Calculated properties

| Compound | Space group | System | Theory | Remark | Lowest q = 0 optical phonon frequency ν_opt (minus sign if imaginary) [cm⁻¹] |
|---|---|---|---|---|---|
| graphite (C) | P63/mmc | +3.38% shear strain between [1-100] and [11-20] | vdW-DF-cx | - | 55.43 |
| InSnTe₂ | No. 123 | - | PET-OMat-S (machine-learned potential) | - | 33.00 |
| In₂AuSn | No. 156 | - | SevenNet-l3i5 (machine-learned potential) | - | 18.90 |
| GeSi₃O₈ | No. 71 | +2.25% shear strain between [010] and [100] | rigid-ion Morse (force field) | - | 181.4 |
| Pd2AgLi | Fm-3m | on the lattice of Pd2AgCu | DFT-PBEsol | - | 134.7 |
| CoNiAl2 | Cmmm | - | MEAM (force field) | doubtful: it relaxed to a cell whose proportions differ from the given one's by over 8% | 127.1 |
| AlScO₃ | No. 12 | - | RPBE | - | 113.5 |
| HgMgSeTe | No. 160 | - | DFT (LDA) | doubtful | 21.04 |